Simulation summary

Task: estimate the rev-vdW-DF2 result for an ordered monolayer of the amine C12H27N (R-NH2 → RNH2*, R = dodecyl) on bare Nb(110) (3.72 molecules per nm², 2 per cell) (remark: this kind of calculation missed its lab check; such changes were mostly too negative).
Answer: Φ<sub>coated</sub> − Φ<sub>uncoated</sub> -2.33 eV

Task: estimate the HSE06 on r2SCAN geometries result for an O atom (bonded to 2 In and 1 Ga; 2.88 Å from the defect) at an O vacancy holding one H (charge -1; as H on metal; the missing O was bonded to 1 In, 1 Ga and 1 Zn; nearest metals Ga at 1.5 Å, In at 1.9 Å, Zn at 2.4 Å, Ga at 3.4 Å and Ga at 3.6 Å) in amorphous 2:1:1 indium-gallium-zinc oxide (remark: such values missed their lab check; a learned potential made the glass; it may ionize in a larger cell; metals trap two of the electrons, and in HSE06 such forms are almost never as stable as charge +1).
Answer: ¹⁷O NMR quadrupolar coupling parameter C_Q 5.11 MHz

Task: estimate the r2SCAN ΔSCF on HSE06 geometries result for an O atom (bonded to 1 Si at 1.80 Å and 2 Al at 1.84 to 1.95 Å; 1.8 Å from the defect's centre; 1.6 Å into the amorphous Al2O3 from the interface) at a Si dangling bond (backed by two Si and one O) (charge +1; 0.1 Å into the Si from the interface) in a stack of Al<sub>2</sub>O<sub>3</sub> on (001) silicon (remark: atoms' shifts narrowly missed their lab check; one small model of the interface).
Answer: O 1s CLS vs. the same atom with the defect absent 2.25 eV

Q: What does r2SCAN meta-GGA give for vacancy-assisted Al migration in cubic hafnium carbide (Fm-3m, No. 225) (on C's site, paired with a vacancy of C) (remark: not checked against measurements)?
A: The vacancy–solute binding energy, positive for attraction is 0.09 eV.

Task: estimate the HSE06 hybrid DFT result for substitutional S on the O site in cassiterite (tin dioxide) (charge +1, spin 1/2, about C2v symmetry, nucleus: O with 3 Sn at 2.06 to 2.08 Å, 2.98 Å from the atom with the most spin, mean of 4 alike) (remark: this charge is never the stable one).
Answer: isotropic ¹⁷O HFCC -5.99 MHz, axial component of the ¹⁷O hyperfine tensor, (A∥ − A<sub>iso</sub>)/2 -5.29 MHz, eQV_zz/h at the ¹⁷O nucleus 6.35 MHz, nuclear quadrupole coupling asymmetry η 0.19, spin-up minus spin-down electron count in the atom's Voronoi cell 0.030 electrons and site-projected net spin of s character (PAW sphere) 0.001 electrons

Task: estimate the rev-vdW-DF2 result for IrCl3 adsorbed on Ir(111) precovered with 9.7 O per nm² (1.03 nm² cell) (remark: this method missed its lab check on clean surfaces; the layer rearranges into a higher form than its reference, and a lower one may exist; the search may have missed a lower arrangement of the layer).
Answer: binding energy to the surface (negative if bound) -2.75 eV

Task: estimate the r2SCAN meta-GGA result for N on the Ga site in wurtzite gallium nitride (charge +3, Cs symmetry, atom: the defect's N, with 3 N as neighbours).
Answer: on-site force constant along the stiffest axis (all other atoms fixed) 46.3 eV/Å², on-site IFC (intermediate axis, other atoms fixed) 33.1 eV/Å² and on-site IFC (softest axis, other atoms fixed) 21.4 eV/Å²

Task: estimate the harmonic transition-state theory on r2SCAN+rVV10//rev-vdW-DF2 result for the reaction RuO(EtCp)* → RuO* + (EtCp)* on Ru(10-11) (remark: the same calculation in rev-vdW-DF2 missed its lab check on barriers; DFT didn't follow the whole path).
Answer: log10 k<sub>f</sub>(200 °C) in s⁻¹ -0.1, log10 k<sub>f</sub>(300 °C) in s⁻¹ 1.9, log10 k<sub>f</sub>(400 °C) in s⁻¹ 3.4 and log10(k<sub>rev</sub>/s⁻¹) at 300 °C, per site at unit coverages -1.9

Q: What does HSE06 on r2SCAN geometries give for a Ga atom (bonded to 4 O; 3.86 Å from the defect) at an O vacancy holding one H (charge +1; as H on metal; the missing O was bonded to 2 Ga and 2 Zn; nearest metals Ga at 1.8 Å, Ga at 2.1 Å, Zn at 2.4 Å, Zn at 2.4 Å and Zn at 3.5 Å) in amorphous Ga-Zn oxide (Ga:Zn = 1:1) (remark: such values missed their lab check; a learned potential made the glass)?
A: The NQCC C_Q for Ga-71 is -24.9 MHz.

Q: What does harmonic transition-state theory on rev-vdW-DF2 give for HCHO* → HCO* + H* on Mo(110) precovered with 10.7 F/nm² (1.12 nm² cell) (remark: this method missed its lab check on clean surfaces' barriers; the layer has a lower arrangement that the search missed; the layer rearranges into a higher form than its reference, and a lower one may exist; any barrier to entering the layer is left out)?
A: The decadic logarithm of the reactive sticking coefficient at 300 °C in the absence of blocking by the layer is 0.0.

Task: estimate the r2SCAN+rVV10 result for the etch reaction CaF2(s) + 2 H(Me2amd)(g) → Ca(Me2amd)2(g) + 2 HF(g) (Me2amd = N,N'-dimethylacetamidinate) of solid CaF<sub>2</sub> (Fm-3m).
Answer: energy change of the overall reaction per etched atom 5.26 eV

Q: What does optB88-vdW//rev-vdW-DF2 give for CHN(CH)CHCHN on the mixed cobalt/silicon-terminated CoSi<sub>2</sub> (110) surface (remark: the same calculation in rev-vdW-DF2 missed its lab check)?
A: The formation energy w.r.t. CH<sub>4</sub>(g) + NH<sub>3</sub>(g) + H<sub>2</sub>(g) is 5.27 eV.

Q: What does ωB97M-V//ωB97X-D3(BJ) give for gas-phase ligand exchange between BBr<sub>3</sub> and Al(CH<sub>3</sub>)<sub>2</sub>Cl to form BBr<sub>2</sub>Cl and Al(CH<sub>3</sub>)<sub>2</sub>Br (remark: not checked against measurements)?
A: The Δ<sub>r</sub>H(298 K) is -10.7 kJ mol⁻¹, the ΔG of reaction at 100 °C and 1 bar is -13.8 kJ mol⁻¹, the ΔG of reaction at 200 °C and 1 bar is -14.6 kJ mol⁻¹, the ΔG of reaction at 300 °C and 1 bar is -15.5 kJ mol⁻¹ and the ΔG of reaction at 400 °C and 1 bar is -16.3 kJ mol⁻¹.

Task: estimate the rev-vdW-DF2 result for the band of the bend of OH bonded to two Zn (mixed with the bend of OH bonded to Ga; the higher in wavenumber of 2 such; one mode per cell) at the reacting site before the step O-H* + O-SiH2(NHtBu)* → (O)2SiH2* + tBuNH2 (earlier: SiH2(NHtBu)2 binds at O-H and loses NHtBu as tBuNH2) on a-InGaZnO<sub>4</sub> terminated by OH at an areal density of 6.9 nm⁻² (1.2 nm² cell) (remark: not checked against measurements; one small patch, and a learned potential made the glass).
Answer: IR band intensity per simulation cell (electric field along the surface normal) 1.3 km/mol

Task: estimate the r2SCAN+rVV10//rev-vdW-DF2 result for Ni(CH2CHCH2)2 adsorbed on Al/Ni-terminated NiAl(110) precovered with 10.7 H per nm² (0.94 nm² cell) (remark: the same calculation in rev-vdW-DF2 missed its lab check on clean surfaces; the layer rearranges into a higher form than its reference, and a lower one may exist).
Answer: binding energy to the surface (negative if bound) -0.78 eV and coverage-induced change in adsorption energy from the clean surface (positive if weaker) 0.31 eV

Task: estimate the r2SCAN+rVV10 result for the reaction Te-O + NH3 → Te-NH2 + H-O of one molecule with one Te-O bond in a-TeO<sub>2</sub> (at one 1.84 Å bond picked for a low transition state, with the attacked Te bonded to 4 O, and the leaving O to 1 Te) (remark: not checked against measurements; a learned potential made the glass).
Answer: energy of the molecular precursor state relative to the gas-phase molecule plus the empty glass 0.14 eV

Q: What does r2SCAN meta-GGA give for S on O's site next to a vacancy of Zn in wurtzite ZnO (P63mc) (charge -2, Cs symmetry, local vibrational mode: the 4th highest of 4 found about its light atoms, in a phonon gap)?
A: The KE(defect S)/KE(mode) is 0.20, the modal KE fraction (nearby Zn, maximum of 4 values) is 0.09, the modal KE fraction (nearby Zn, 2nd highest value of 4) is 0.09, the fraction of the mode's kinetic energy on a Zn atom 2.26 Å from the defect's S atom is 0.08, the modal KE fraction (nearby Zn, 3rd highest value of 4) is 0.08 and the kinetic energy distribution (KED) fraction for one oxygen atom in the vicinity of the defect is 0.07.

Q: What does ωB97M-V/SMD//B3LYP-D4 give for the aqueous cleavage of the Si-O bond of Si(OH)2-O in the ring Si(OH)2O(SiH2O)3 (a cluster model of SiO2) by two HF (3 further explicit waters, etchant at 1 mol/L, its parts already together, associative path) (remark: this method missed its lab check)?
A: The overall free-energy barrier ΔG‡ (25 °C, largest climb from the reactants or any earlier minimum) is 53.6 kJ mol⁻¹ and the decadic logarithm of the Eyring–Polanyi rate per bond in s⁻¹ at 25 °C with the pre-formed etchant complex at 1 mol dm⁻³ is 3.4.

Q: What does transition-state theory on HSE06-D3(BJ)//r2SCAN+rVV10 with a CCSD(T) cluster correction give for the reaction O-H* + SiH3Me → O-SiH2Me* + H2 (first ligand exchange) on α-cristobalite SiO<sub>2</sub>(101) with a single-silanol surface concentration of 4.9 × 10¹⁴ cm⁻² (1.63 nm² cell) (remark: r2SCAN+rVV10 missed its lab check on barriers)?
A: The log10 of the reaction rate per free site (s⁻¹) from the gas phase at 1 Torr and 100 °C is -17.8, the log10 of the reaction rate per free site (s⁻¹) from the gas phase at 1 Torr and 200 °C is -13.7, the log10 of the reaction rate per free site (s⁻¹) from the gas phase at 1 Torr and 300 °C is -11.1, the log10 of the reaction rate per free site (s⁻¹) from the gas phase at 1 Torr and 400 °C is -9.2, the log10 k for the surface reaction of the adsorbed reactant (k in s⁻¹, 100 °C) is -12.0 and the log10 k for the surface reaction of the adsorbed reactant (k in s⁻¹, 200 °C) is -7.2.

Task: estimate the harmonic transition-state theory on r2SCAN+rVV10//rev-vdW-DF2 result for the reaction CuCl* + H* → Cu* + HCl* on Al-terminated θ-CuAl2(001) precovered with 19.2 H per nm² (1.46 nm² cell) (remark: the same calculation in rev-vdW-DF2 missed its lab check on clean surfaces' barriers; the surface itself rearranges; the layer rearranges into a higher form than its reference, and a lower one may exist).
Answer: lg(k<sub>f</sub>/s⁻¹) at 200 °C, site-normalised, unit coverages -12.2, lg(k<sub>f</sub>/s⁻¹) at 300 °C, site-normalised, unit coverages -7.7, lg(k<sub>f</sub>/s⁻¹) at 400 °C, site-normalised, unit coverages -4.6 and log10(k<sub>rev</sub>/s⁻¹) at 300 °C, per site at unit coverages 3.4

Task: estimate the rev-vdW-DF2//r2SCAN+rVV10 result for the reaction Cu(CH3CN)* + Cl* → Cu vacancy + CuCl(CH3CN)(g) at a top Cu atom (originally bonded to 3 Cl) on (110)-oriented CuCl surface (1.60 nm² cell) (remark: not checked against measurements; the whole slab distorted, so it may not be the real surface).
Answer: energy to desorb the etch product 1.41 eV

Task: estimate the PBEsol at r2SCAN's lattice result for a pair made of substitutional La on the Al site and an O self-interstitial in alpha-alumina (R-3c, No. 167) (charge 0, C1 symmetry, local vibrational mode: the 2nd highest of 2, mainly a stretch of Al-O) (remark: its lab check passed, but had no case like this; may lie within the host's longitudinal optical band).
Answer: harm. freq. 885 1/cm

Task: estimate the RPBE//r2SCAN+rVV10 result for the reaction O-H* + O-ZnEt* → (O)2Zn* + C2H6 (later ligand exchange; following O-H* + ZnEt2 → O-ZnEt* + C2H6; the grafted Zn is bonded to one O and two OH of the surface) on hydroxyl-terminated β-Ga<sub>2</sub>O<sub>3</sub>(010), 5.8 terminal OH and 5.8 bridging OH per nm² (1.37 nm² cell) (remark: not checked against measurements).
Answer: energy change of reaction, final state = separated products -0.50 eV, energy of reaction to the adsorbed products (desorption not included) -0.24 eV and desorption energy of the gaseous product -0.25 eV

Q: What does DFT-LDA give for antipolar orthorhombic (Pbca) ZrO2 with Ca on 6.25% of the cation sites and W on 6.25% of the cation sites (stress-free, one quasi-random Zr28Ca2W2O64 cell) (remark: not checked against measurements)?
A: The smallest pseudocubic lattice constant is 4.991 Å, the intermediate pseudo-cubic cell parameter is 5.038 Å and the largest of the three pseudocubic cell lengths is 5.205 Å.

Q: What does r2SCAN+rVV10 give for the removal of one surface atom as GeBr2(g) on Ge(110) with top-site H termination (one H per top Ge atom) and 8.8 Br per nm² substituted for H (1.36 nm² cell) (remark: not checked against measurements; a rebuilt layer, which a real surface needn't reach; an upper bound)?
A: The energy required for removal at the least strongly held site found, any ligands being taken from the surface is 2.84 eV.

Q: What does DD-PBE0 on HSE06 geometries give for a pair made of substitutional Ga on the Al site and a missing Al atom in 2H-aluminum nitride (charge 0, spin 3/2, about Cs symmetry, nucleus: Al with 4 N at 1.86 to 1.89 Å, 1.86 Å from the atom with the most spin, mean of 2 alike, the higher in isotropic coupling's size of 2 such)?
A: The ²⁷Al quadrupolar coupling constant is -2.70 MHz and the spin-up minus spin-down electron count in the atom's Voronoi cell is -0.001 electrons.

Q: What does HSE06-D3(BJ)//r2SCAN+rVV10 give for a neutral Al atom on C's site in H-covered diamond(001)-2×1 (1.01 nm² cell) (remark: r2SCAN+rVV10 missed its lab check)?
A: The E(layer 2) − E(layer 9) is -3.36 eV, the E<sub>seg</sub>(9→3), inter-row site, negative = favourable is -2.42 eV, the fourth-layer segregation energy between the dimer rows, referenced to the ninth layer, negative if favourable is -1.38 eV, the segregation energy from the ninth to the fourth atomic layer (under a dimer row), negative if favourable is 1.18 eV, the E<sub>seg</sub>, 9th → 6th layer (negative if favorable) is -0.04 eV and the surface segregation energy from atomic layer 9 to atomic layer 1 (top layer = 1), with the site's H displaced to the gas as ½ H<sub>2</sub>, negative if favourable is -3.89 eV.

Task: estimate the r2SCAN+rVV10//rev-vdW-DF2 result for the reaction Rh(cod)(Cp)* → Rh(Cp)* + cod* on Rh(211) precovered with 11.2 H per nm² (1.78 nm² cell, cod: 1,5-cyclooctadiene) (remark: the same calculation in rev-vdW-DF2 missed its lab check on clean surfaces' barriers; DFT didn't follow the whole path; the slab's lower magnetic state isn't used; the clean surface's value is doubtful).
Answer: ΔE<sub>TS</sub> relative to the clean surface (gas-phase reference for both) 2.04 eV

Task: estimate the ωB97M-V/C-PCM//B3LYP-D4 result for the scission of the Si-N bond of Si(NHSiH<sub>3</sub>)(NH<sub>2</sub>)<sub>2</sub>-NH<sub>2</sub> (a Si3N4 model cluster) by H<sub>2</sub>F<sub>3</sub>⁻ in aqueous solution (3 further explicit waters, etchant at 1 mol/L, an alternative to the lowest path found, associative path) (remark: this method missed its lab check; ωB97M-V's Si-N barriers are far below those from measured etch rates).
Answer: overall free-energy barrier ΔG‡ (25 °C, largest climb from the reactants or any earlier minimum) 33.8 kJ mol⁻¹

Task: estimate the r2SCAN on r2SCAN+rVV10 geometries result for intact adsorbed AlMe2Cl on clean m-ZrO<sub>2</sub>(-111) (coverage 0.75 per nm²).
Answer: adsorbate-induced vacuum level shift relative to the adsorbate-free surface 0.21 eV

Q: What does ωB97X-D3(BJ) give for the Al(C<sub>2</sub>H<sub>5</sub>)(CH<sub>3</sub>O)<sub>2</sub>···CH<sub>3</sub>OH precursor complex on the gas-phase protolysis pathway to Al(CH<sub>3</sub>O)<sub>3</sub> + C<sub>2</sub>H<sub>6</sub> (singlet)?
A: The scissile Al–C bond distance is 1.95 Å, the Mayer bond order for the aluminum–carbon bond that undergoes cleavage in the reaction is 1.04, the scissile H–O bond distance is 0.97 Å, the Mayer bond order for the hydrogen–oxygen bond that undergoes cleavage in the reaction is 0.91, the Al-O internuclear distance for the bond formed in going from reactants to products is 1.97 Å and the bond order (Mayer) of the Al–O bond formed on going from reactants to products is 0.50.

Q: What does PBEsol ΔSCF on r2SCAN+rVV10 geometries give for a surface O atom (bonded to 3 Hf, and to V of the adsorbate; 1.4 Å below the adsorbate-free surface's top heavy atom) beside the adsorbed product of the step O-H* + VO(OiPr)3 → O-VO(OiPr)2* + iPrOH on hydroxylated monoclinic HfO2(-111), with 2.3 terminal OH and 2.3 bridging OH per nm² (coverage 0.76 per nm²) (remark: its lab check passed, but had no case like this; the product may have lower forms)?
A: The binding energy E<sub>b</sub> of the oxygen 1s level with respect to the vacuum level of the surface without adsorbates (calibrated to one measured line) is 535.06 eV and the binding energy offset of the oxygen 1s photoemission peak from the substrate's own peak is -0.29 eV.